First-principles data

Ba1 O6 Sn1 Ti2 (Amm2, #38) / PBE+U / CBM effective mass: 0.96 m₀
Co1 Pd1 (R3̄m, #166) / DFT-r2SCAN (remark: not the ground state) / magnetic moment per atom: 0.0 μB/atom [measured: Co1 Pd1 (phase not stated): saturation moment per atom 1.16 μB]